DFT results

Within PBEsol+D3(BJ), trigonal Cd₂Al₂S₂Se₃ (P-3m1) (remark: without LO-TO splitting) is found to have an ω_max(Γ) of 563 1/cm.
Within GGA-PBEsol, In4NPAs2 (R3m) (remark: without LO-TO splitting) is found to have an ω_max(Γ) of 493 1/cm.
rhombohedral BaAg₃Si (barium silver silicide) (R3m) was studied in GGA-PBEsol (remark: without LO-TO splitting), where its ω_max(Γ) equals 296 1/cm.
AgAuCl4 (C2/c) (+2% biaxial strain in the (001) plane, other dimensions held) was studied in r²SCAN+D3(BJ) (remark: without LO-TO splitting), where its ω_max(Γ) equals 346 1/cm.